First-principles data

According to LDA on rescaled PBEsol geometries, the [-12-10] step on the (10-10) surface of Co (cobalt) (P6<sub>3</sub>/mmc) ((40-41) vicinal slab, no reconstruction, step height 1 layer, terrace width 15.8 Å, short first interlayer spacing on the terrace, second-lowest-energy step-edge termination (PBEsol), minimum coordination number 6 at Co) (remark: the same calculation in r2SCAN+rVV10 missed its lab check) has a step energy per repeat unit along the edge of 733 meV and an E<sub>step</sub> per unit length of 301.7 meV/Å.